With ωB97M-V/SMD//B3LYP-D4 with no outer waters, we obtain for aqueous [Hg(CH3N5)(OH)(H2O)2]⁺ (distorted seesaw, singlet, ligand bound by 1 ring N, protonated at ring N; ligand, in any protonation state: 5-aminotetrazolate) a Wiberg bond index between Hg and the ring N of the ligand of 0.35 and a mercury–hydroxo Wiberg bond order (WBO) of 0.48.